Simulation summary

When a complex of germanium incorporated on the aluminum sublattice and carbon incorporated on the oxygen sublattice (Ge(Al)–C(O)) in corundum (aluminum oxide) (ground-state structure at each charge state q) is calculated with DFT-r2SCAN (remark: the supercell may bias an open shell's anisotropy; not checked against measurements), the dE_f/dε_∥ ((001) biaxial strain, tension positive, charge state +1, EF = E_VBM) is -80 meV/%, the rate of change of the formation energy with uniaxial-stress tensile strain along [100], q = +1, Fermi energy at the valence band edge, lowest value over orientations is -40 meV/% and the maximum strain derivative of the defect formation energy over orientations, uniaxial tension along [100], charge state +1, Fermi level at the VBM is -14 meV/%.